{"formula": "cubic MnFe3S4", "sg": "P-43m", "xc": "r2SCAN", "elastic constant (C11) [GPa]": 73.6, "elastic constant (C12) [GPa]": 18.2, "elastic constant (C44) [GPa]": 18.8}
{"formula": "YAgGe2", "sg": "P21/m", "xc": "r2SCAN", "mean interband ε2 from 800 to 2500 nm": 35}
{"formula": "cubic Sc4C3", "sg": "I-43d", "xc": "r2SCAN", "elastic constant (C11) [GPa]": 223, "elastic constant (C12) [GPa]": 66.4, "elastic constant (C44) [GPa]": 65.5}
{"formula": "tetragonal RbNa2AsO4", "sg": "I-42m", "xc": "r2SCAN", "formation energy [eV per atom]": -1.87}
{"formula": "tetragonal CaMgIn2", "sg": "P4/mmm", "xc": "r2SCAN", "reflectance (450 nm) [%]": 60, "reflectance (550 nm) [%]": 58, "reflectance (633 nm) [%]": 75, "reflectance (650 nm) [%]": 76}
{"formula": "monoclinic Zn8Ga2Al", "sg": "C2/m", "xc": "r2SCAN", "elastic constant (C44) [GPa]": 21.7, "elastic constant (C55) [GPa]": 49.4, "elastic constant (C66) [GPa]": 8.7, "elastic constant (C15) [GPa]": 16.5, "elastic constant (C25) [GPa]": -2.4, "elastic constant (C35) [GPa]": 9.3}
{"formula": "monoclinic Cu2ZnSnTe3Se", "sg": "Cm", "xc": "GW (G₀W₀@HSE06)", "quasiparticle weight at valence top": 0.74, "quasiparticle weight at conduction bottom": 0.76}
{"formula": "C34H30N4S2", "sg": "P-1", "xc": "r²SCAN+rVV10", "electrons per atom (filled shells, S 3p)": 3.7, "band centre from the valence band top (filled shells, S 3p) [eV]": -4.19}
{"formula": "Ca4Al6WO16", "sg": "I-43m", "xc": "r2SCAN", "mean Bader charge (Ca) [e]": 1.65, "mean Bader charge (Al) [e]": 2.57, "mean Bader charge (W) [e]": 2.91, "mean Bader charge (O) [e]": -1.56}
{"formula": "CaMgAmNbO6", "sg": "Pc", "xc": "r2SCAN", "site moments (Am) [μB]": 5.38}
{"formula": "monoclinic Y4Sb2AsS", "sg": "P2/m", "xc": "r²SCAN+rVV10", "states at the Fermi level [per eV per atom]": 0.23}
{"formula": "Te2SeO7", "sg": "Pmn21", "xc": "r²SCAN+rVV10", "gap slope with pressure [meV/GPa]": 47.0, "computed gap slope with log volume [eV]": -1.61, "computed least direct gap slope with log volume [eV]": -2.39, "hydrostatic bulk modulus [GPa]": 34.3}
{"formula": "triclinic BaSnVF6", "sg": "P1", "xc": "r²SCAN+U", "volume [Å³ per atom]": 15.3}
{"formula": "orthorhombic TiCrMn", "sg": "Imma", "xc": "r2SCAN", "colour CIELAB (L*)": 83, "colour CIELAB (a*)": 0.00, "colour CIELAB (b*)": 2, "colour CIELAB (C*)": 2}
{"formula": "orthorhombic BaLa4Sb5", "sg": "Immm", "xc": "r²SCAN+rVV10", "volume [Å³ per atom]": 36.3}
{"formula": "rhombohedral Ti4SnC2", "sg": "R-3m", "xc": "r2SCAN", "net spin moment (with spin-orbit coupling) [μB per formula unit]": 0.21}
{"formula": "trigonal KGaPaBr6", "sg": "P-31c", "xc": "r²SCAN+rVV10 shifted to the HSE06 gap", "refractive index at 589 nm (across c)": 1.83, "refractive index at 589 nm (along c)": 1.78}
{"formula": "EuPdGe", "sg": "P21/c", "xc": "HSE06", "computed band gap [eV]": 0.00}
{"formula": "monoclinic Ca2NbMoO6", "sg": "P2_1/c", "xc": "r²SCAN+U shifted to the HSE06 gap", "computed onset above band gap [eV]": 0.62, "onset of direct absorption at 10 per μm [eV]": 2.70, "direct absorption at 589 nm [per μm]": 0.00, "efficiency of an ideal solar cell 0.5 μm thick by direct absorption [%]": 9.7}
{"formula": "trigonal RbKSeO3", "sg": "P-3m1", "xc": "r2SCAN", "computed band gap [eV]": 4.75}
{"formula": "SrCa3Mg3", "sg": "Cmmm", "xc": "r2SCAN", "nearest neighbours (Ca–Mg) [Å]": 3.31, "nearest neighbours (Sr–Mg) [Å]": 3.62}
{"formula": "rhombohedral Gd2PtAl6Si4", "sg": "R-3m", "xc": "r2SCAN", "wavelength (dip in reflectance) [nm]": 480, "reflectance (dip in reflectance) [%]": 46}
{"formula": "orthorhombic CoPt2", "sg": "Immm", "xc": "r2SCAN", "magnetisation [T]": 0.76, "spin polarisation at Fermi level [%]": -29}
{"formula": "tetragonal La2O2Te", "sg": "I4/mmm", "xc": "r2SCAN", "hole mass (in the ab plane) [m_e]": 0.42, "hole mass (along c) [m_e]": 2.4}
{"formula": "tetragonal CaLaTe2", "sg": "P4/mmm", "xc": "r²SCAN+rVV10", "interband ε2 (3 eV)": 1.7, "interband ε2 (5 eV)": 8.6}
{"formula": "BaSrBr2F2", "sg": "P4mm", "xc": "r2SCAN", "volume [Å³ per atom]": 23.7}
{"formula": "monoclinic K2Na2ThSe4", "sg": "C2/m", "xc": "r²SCAN+rVV10 shifted to the HSE06 gap", "refractive index at long wavelengths": 2.06, "electronic permittivity": 4.24, "refractive index at 589 nm": 2.19, "birefringence at long wavelengths": 0.118, "birefringence at 589 nm": 0.157, "Abbe number": 11}
{"formula": "PtCu5Ga2", "sg": "Pbam", "xc": "r2SCAN", "permittivity at 633 nm (ε1)": -8.9, "permittivity at 633 nm (ε2)": 13}
{"formula": "α-GaPO4", "sg": "P3121", "xc": "r2SCAN", "hole mass (in the ab plane) [m_e]": 17, "hole mass (along c) [m_e]": 9.7}
{"formula": "tetragonal Y2Pt3AlSi4", "sg": "P-4m2", "xc": "r2SCAN", "remark": "metallic, and in good metals electrons carry most of the heat", "bulk over shear modulus": 2.92, "longitudinal sound speed [km/s]": 5.03, "transverse sound speed [km/s]": 2.44, "mean sound speed [km/s]": 2.74, "Debye temperature [K]": 316, "minimum lattice thermal conductivity [W/(m K)]": 0.83}
{"formula": "monoclinic CuCrHfS4", "sg": "P2_1/m", "xc": "r2SCAN", "states at Fermi level with spin-orbit coupling [per eV per atom]": 0.24, "cohesive energy with spin-orbit coupling [eV/atom]": 4.75}
{"formula": "monoclinic Ti2Pd4Zn3", "sg": "C2/m", "xc": "r2SCAN", "permittivity at 633 nm (ε1)": 3.3, "permittivity at 633 nm (ε2)": 24}